Simulation summary

Crystal & Space group & Functional & Remark & Compression modulus [GPa] \\
\hline
monoclinic Ti$_3$V$_2$CrN$_6$ & C2/m & DFT (PBEsol) & - & 309 \\
tetragonal CdAs$_2$ & I4$_1$22 & DFT (PBEsol) & - & 45 \\
Sn3Si5 & I-42m & HSE06 hybrid DFT & - & 72 \\
NaCuMgSnSe4 & I-4 & PET-MAD-S 1.6 (machine-learned potential) & - & 43 \\
monoclinic Cd$_4$Mg$_2$Se$_5$Te & Cm & DFT (PBEsol) & - & 48 \\
hexagonal MoNiAl & P$\bar{6}$m2 & EAM (force field) & - & 98 \\
cubic Au$_7$Cu & Fm$\bar{3}$m & EAM (force field) & - & 165 \\
Ba2In & I4/mcm & DFT (PBEsol) & - & 18 \\
trigonal RbKSeS & P3m1 & PET-MAD-S 1.6 (machine-learned potential) & - & 17 \\
orthorhombic GaAlNSb & Pmc2$_1$ & DFT (PBEsol) & - & 88 \\
tetragonal HfSc$_3$Ti$_4$P$_4$ & I4mm & DFT (PBEsol) & - & 141 \\
hexagonal Hf$_4$InSnN$_2$ & P$\bar{6}$m2 & PET-OMat-S (machine-learned potential) & - & 144 \\
rhombohedral Mg$_2$RhIn$_3$ & R$\bar{3}$m & DFT (PBEsol) & - & 75 \\
rhombohedral Pt$_2$Co$_3$ & R$\bar{3}$m & EAM (force field) & - & 209 \\
tetragonal Cs$_2$N$_3$Br & P4/mbm & DFT (PBEsol) & - & 16 \\
monoclinic Na$_4$AuI$_2$Cl & P2/m & MACE-MPA-0+D3(BJ) (machine-learned potential) & - & 20 \\
cubic Zr$_6$PtAg & Pm$\bar{3}$ & DFT (PBEsol) & - & 128 \\
cubic ZrAuZn$_2$ & F$\bar{4}$3m & PET-OMAD-S (machine-learned potential) & - & 126 \\
rhombohedral SbAsN$_6$ & R3 & PET-OMAD-S (machine-learned potential) & - & 91 \\
tetragonal ScTaO$_4$ & I$\bar{4}$m2 & SevenNet-l3i5 (machine-learned potential) & - & 173 \\
Nb4InZnC2 & P-6m2 & MACE-MPA-0 (machine-learned potential) & - & 154 \\
rhombohedral PdAl & R$\bar{3}$m & DFT (PBEsol) & - & 171 \\
orthorhombic Sr$_3$Cu$_2$O$_5$ & Immm & DFT (PBEsol) & - & 113 \\
monoclinic Al$_3$BNP$_3$ & Cm & SOGGA & - & 107 \\
Ba2TiMnO6 & Fm-3m & DFT (PBEsol) & not the ground state & 181 \\
In3GaAl2Sb6 & Pmm2 & r2SCAN meta-GGA & - & 49 \\
cubic La$_3$SnO & Pm$\bar{3}$m & DFT (PBEsol) & - & 79 \\
Be2CuGaS4 & I-42m & DFT (PBEsol) & - & 93 \\
cubic TiCu$_3$ & Fm$\bar{3}$m & DFT (PBEsol) & - & 161 \\
cubic Na$_8$Se$_3$O & Pm$\bar{3}$m & PET-OMAD-S (machine-learned potential) & - & 27 \\
tetragonal NaInSi & P4/nmm & PET-OMAD-S (machine-learned potential) & - & 32 \\
orthorhombic Rb$_2$PdS$_2$ & Immm & PET-OMat-S+D3(BJ) (machine-learned potential) & - & 36 \\